Computed values

Formula  System  Method  Remark  Initial-state contribution to the O 1s binding energy shift from the average over O atoms in the defect-free film [eV]  O 1s BE shift (initial state only, same atom, defective minus pristine) [eV]
amorphous InGaZnO4 generated with a cooling rate of 270 K/ps  O atom (bonded to 3 In and 1 Zn; to 4 In and 1 Zn without the defect; 3.03 Å from the defect) at an O vacancy holding one H (charge -1; as H on metal; the missing O was bonded to 1 In and 3 Zn; nearest metals In at 1.6 Å, In at 1.8 Å, Zn at 2.0 Å, Zn at 3.6 Å and In at 3.9 Å)  r2SCAN  not checked against measurements; a learned potential made the glass; metals trap two of the electrons, and in HSE06 such forms are almost never as stable as charge +1; includes a lasting rearrangement of the glass; without the cell's charged background, about 0.2 eV higher per unit of positive charge; with the core hole its sign may differ  0.27  0.07